Within r²SCAN+rVV10, GaPSe$_4$ (No. 82) (at T = 600 K) is found to have an intragranular κ$_{lat}$ along the a axis (grain size 100 nm) of 1.1 W/mK, a grain-interior phonon thermal conductivity parallel to b at 100 nm grain size of 1.1 W/mK and an intragrain lattice thermal conductivity along c for a grain size of 100 nm of 1.6 W/mK.